Calculated properties

Crystal	Space group	System	Theory	Result
Ba₄SnGeBi₄	Cm	-1.2% biaxial strain in the (010) plane	r2SCAN meta-GGA	longest distance from Bi to its first shell of neighbours 2.994 Å; strain normal to the (010) plane 0.874 %
Sc₄BiSe₃	Pmmm	+2.4% uniaxial strain along [010]	r2SCAN meta-GGA	longest distance from Bi to its first shell of neighbours 2.923 Å; mean transverse strain -0.301 %
BiBr₃	P2₁/c	-1% uniaxial strain along [010]	rev-vdW-DF2	longest distance from Bi to its first shell of neighbours 2.896 Å; mean transverse strain 0.294 %
In₇GaAs₄Bi₄	Pm	-1% uniaxial strain along [010]	r2SCAN meta-GGA	longest distance from Bi to its first shell of neighbours 2.928 Å; mean transverse strain 0.291 %
BiSe₂	P-1	-	rVV10	longest distance from Bi to its first shell of neighbours 3.315 Å